{"formula": "triclinic C20H14O10Zn", "sg": "P-1, triclinic", "xc": "r²SCAN+rVV10", "electron effective mass [m_0]": 6.80}
{"formula": "triclinic K2Mo4O13", "sg": "P-1, triclinic", "xc": "r²SCAN", "electron effective mass [m_0]": 16.00}
{"formula": "trigonal Cs3IBr2", "sg": "P-3m1, trigonal", "xc": "r²SCAN+rVV10", "electron effective mass [m_0]": 0.38}
{"formula": "rhombohedral TaVF6", "sg": "R-3m, rhombohedral", "xc": "r²SCAN+U", "electron effective mass [m_0]": 3.30}
{"formula": "rhombohedral Tl4Dy3YS8", "sg": "R-3m, rhombohedral", "xc": "r²SCAN+rVV10", "electron effective mass [m_0]": 1.00}
{"formula": "Tl2CdGeO4", "sg": "Pmn21", "xc": "r²SCAN+rVV10", "electron effective mass [m_0]": 0.49}
{"formula": "CaBiVO5", "sg": "Pbca", "xc": "r²SCAN", "electron effective mass [m_0]": 7.50}
{"formula": "rhombohedral ZnMnSeS", "sg": "R3m, rhombohedral", "xc": "r²SCAN", "electron effective mass [m_0]": 1.10}